Calculated properties

| Crystal | System | Theory | Remark | Infrared band strength per cell for out-of-plane polarisation [km/mol] |
|---|---|---|---|---|
| α-cristobalite SiO$_{2}$(101) surface with 4.9 single silanol groups per nm² | band of the rock of CH3 bonded to N (mixed with the bend of NH bonded to Hf and N; the lower in wavenumber of 2 such; one mode per cell) at the reacting site after the step O-HfCl3* + Me2NNH2 → O-HfCl2(NHNMe2)* + HCl (earlier: HfCl4 binds at O-H and loses Cl as HCl), 1.6 nm² cell | r2SCAN+rVV10 | not checked against measurements; the product may have lower forms | 0.1 |
| (0001) surface of β-Si$_{3}$N$_{4}$ bearing 6.0 NH$_{2}$ and 6.0 NH per square nanometer | band of the N-H stretch of weakly hydrogen-bonded NH bonded to two Si (3 modes per cell) at the reacting site before the step N-H* + HfBr4 → N-HfBr3* + HBr, 1.5 nm² cell | PBEsol | not checked against measurements | 56 |
| Si(100)-(2×1), with one H on each dimer atom | band of the C-C stretch of CH3 bonded to C (mixed with the rock of CH3 bonded to C; the higher in wavenumber of 2 such; one mode per cell) at the reacting site after the step Si-H* + Ru(EtCp)(dmpd) → Si-Ru(EtCp)* + Hdmpd (dmpd = 2,4-dimethylpentadienyl), 1.2 nm² cell | rev-vdW-DF2 | not checked against measurements; the product may have lower forms | 0.1 |